Calculated properties

Compound	System	Functional	Remark	Result
a-SiO2 with a surface OH coverage of 4.1 per nm²	trimethylaluminium adsorbed on a full inhibitor layer of (dimethylamino)trimethylsilane (bound by SiMe3(NMe2) + H* → SiC3H9* + C2H7N; 2.8 per nm²), slab cell with a surface area of 1.45 nm²	transition-state theory on ωB97M-V//r2SCAN+rVV10	not checked against measurements; one patch of a glass that a learned potential made; the slab has a lower form; with estimated vibrations	kB T² d ln k_des/dT for molecular desorption at 250 °C 0.51 eV; log10 of the molecular desorption rate constant in s⁻¹ at 150 °C 9.8; log10 of the molecular desorption rate constant in s⁻¹ at 250 °C 11.0; log10 of the molecular desorption rate constant in s⁻¹ at 350 °C 11.8
NH2/NH-terminated amorphous Si3N4 (4.3 NH2/nm², 4.3 NH/nm²)	tetrakis(ethylmethylamido)hafnium adsorbed, slab cell with a surface area of 2.33 nm²	transition-state theory on HSE06-D3(BJ)//r2SCAN+rVV10	not checked against measurements; one patch of a glass that a learned potential made; the slab has a lower form	kB T² d ln k_des/dT for molecular desorption at 250 °C 1.25 eV; log10 of the molecular desorption rate constant in s⁻¹ at 150 °C 6.4; log10 of the molecular desorption rate constant in s⁻¹ at 250 °C 9.3; log10 of the molecular desorption rate constant in s⁻¹ at 350 °C 11.2; log10 of the molecular desorption rate constant in s⁻¹ at 450 °C 12.6
a-HfO2 with a surface OH coverage of 6.7 per nm²	tricarbonyl(trimethylenemethane)ruthenium adsorbed on a full inhibitor layer of (dimethylamino)trimethylsilane (bound by SiMe3(NMe2) + H* → SiC3H9* + C2H7N; 2.5 per nm²), less one molecule per cell,, slab cell with a surface area of 1.19 nm²	transition-state theory on r2SCAN+rVV10	not checked against measurements; one patch of a glass that a learned potential made; with estimated vibrations	kB T² d ln k_des/dT for molecular desorption at 250 °C 0.66 eV; log10 of the frequency factor for molecular desorption in s⁻¹ at 250 °C 17.6; log10 of the molecular desorption rate constant in s⁻¹ at 150 °C 9.6; log10 of the molecular desorption rate constant in s⁻¹ at 250 °C 11.2; log10 of the molecular desorption rate constant in s⁻¹ at 350 °C 12.2
a-Al2O3 with a surface OH coverage of 7.2 per nm²	Mo(CO)6 adsorbed on a full inhibitor layer of ethanol (bound by EtOH + OH* → C2H5O* + H2O; 5.4 per nm²), slab cell with a surface area of 1.11 nm²	transition-state theory on r2SCAN+rVV10	not checked against measurements; one patch of a glass that a learned potential made; the slab has a lower form; with estimated vibrations	kB T² d ln k_des/dT for molecular desorption at 250 °C 0.47 eV; log10 of the frequency factor for molecular desorption in s⁻¹ at 250 °C 16.4; log10 of the molecular desorption rate constant in s⁻¹ at 150 °C 10.8; log10 of the molecular desorption rate constant in s⁻¹ at 250 °C 11.9; log10 of the molecular desorption rate constant in s⁻¹ at 350 °C 12.6
hydroxylated monoclinic ZrO2(-111) facet bearing 4.5 bridging OH groups per square nanometer	H2O adsorbed on a full inhibitor layer of acetic acid (bound by AcOH + OH* → C2H3O2* + H2O; 4.5 per nm²), slab cell with a surface area of 1.33 nm²	transition-state theory on rev-vdW-DF2//r2SCAN+rVV10	r2SCAN+rVV10 missed its lab check on layers' densities and losses	kB T² d ln k_des/dT for molecular desorption at 250 °C 0.97 eV; log10 of the molecular desorption rate constant in s⁻¹ at 150 °C 4.8; log10 of the molecular desorption rate constant in s⁻¹ at 250 °C 7.1; log10 of the molecular desorption rate constant in s⁻¹ at 350 °C 8.5; log10 of the molecular desorption rate constant in s⁻¹ at 450 °C 9.6
bare Pt(111) slab	MoCl5 adsorbed on a full inhibitor layer of acetylacetone (enol) (bound by Hacac → C5H7O2* + ½ H2; 2.4 per nm²), less one molecule per cell,, slab cell with a surface area of 1.67 nm²	transition-state theory on r2SCAN+rVV10	not checked against measurements; with estimated vibrations	kB T² d ln k_des/dT for molecular desorption at 400 °C 3.09 eV; log10 of the frequency factor for molecular desorption in s⁻¹ at 400 °C 18.2; log10 of the molecular desorption rate constant in s⁻¹ at 250 °C -11.6; log10 of the molecular desorption rate constant in s⁻¹ at 400 °C -5.0; log10 of the molecular desorption rate constant in s⁻¹ at 550 °C -0.8
Mo native oxide, modeled as a-MoO3 with 4.1 OH/nm²	tetrakis(dimethylamido)hafnium adsorbed on a full inhibitor layer of acetic acid (bound by AcOH + OH* → C2H3O2* + H2O; 4.1 per nm²), less one molecule per cell,, slab cell with a surface area of 1.46 nm²	transition-state theory on r2SCAN+rVV10	not checked against measurements; a structure isn't fully relaxed; its electronic state is in doubt; one patch of a glass that a learned potential made; the reference layer relaxed to a lower form; with estimated vibrations	kB T² d ln k_des/dT for molecular desorption at 250 °C 1.72 eV; log10 of the frequency factor for molecular desorption in s⁻¹ at 250 °C 20.4; log10 of the molecular desorption rate constant in s⁻¹ at 150 °C -0.1; log10 of the molecular desorption rate constant in s⁻¹ at 250 °C 3.9; log10 of the molecular desorption rate constant in s⁻¹ at 350 °C 6.5
TiN(111) with a full monolayer of O at the next-layer N lattice sites and 1/3 ML H bonded to O	bis(ethylcyclopentadienyl)ruthenium adsorbed on a full inhibitor layer of trimethoxy(propyl)silane (bound by Si(nPr)(OMe)3 + H* → SiC5H13O2* + CH4O; 1.8 per nm²), slab cell with a surface area of 1.62 nm²	transition-state theory on optB88-vdW//r2SCAN+rVV10	not checked against measurements; with estimated vibrations	kB T² d ln k_des/dT for molecular desorption at 250 °C 0.92 eV; log10 of the molecular desorption rate constant in s⁻¹ at 150 °C 7.3; log10 of the molecular desorption rate constant in s⁻¹ at 250 °C 9.4; log10 of the molecular desorption rate constant in s⁻¹ at 350 °C 10.8